Simulation summary

Mo-on-Al substitution near the interface between an amorphous Al2O3 overlayer and a MoS2 monolayer, layer: amorphous Al2O3, distance from interface 1: 5.0 Å, bonded atoms: 4 O / r2SCAN+rVV10 (remark: one site in one model; one charge is only metastable; the glass itself may hold the carrier; includes a wider rearrangement of the stack; not converged with the cell's size; the same calculation in HSE06 missed its lab check) / energy separation from the monolayer MoS2 VBM up to the (+3/+2) transition level: -0.14 eV